Nd4FeOS6 [#186] by r²SCAN → net magnetic moment excluding 4f moments 4 μB per formula unit, magnetization μ₀M without 4f moments 0.18 T
NdSmBr5 [P21/m] by r2SCAN+rVV10 → net magnetic moment excluding 4f moments 0.00 μB per formula unit
Tl3Nd3NpS8 [#166] by r2SCAN+rVV10 → net magnetic moment excluding 4f moments 0.00 μB per formula unit
Pr2B5 [#15] by r²SCAN → net magnetic moment excluding 4f moments 0.27 μB per formula unit, magnetization μ₀M without 4f moments 0.032 T, Fermi-level spin polarization in percent (4f moments excluded) 18
Na4PrPu3S8 [R-3m] by r²SCAN → net magnetic moment excluding 4f moments 15.00 μB per formula unit, magnetization μ₀M without 4f moments 0.45 T
SmCoB5O10 [P21/c] by r2SCAN+U → net magnetic moment excluding 4f moments 3 μB per formula unit, magnetization μ₀M without 4f moments 0.23 T
TmFe6Sn6 [#191] by r²SCAN → net magnetic moment excluding 4f moments 0.00 μB per formula unit
Sr2Pb2HoCu3O8 [P4/mmm] by r²SCAN → net magnetic moment excluding 4f moments 0.00 μB per formula unit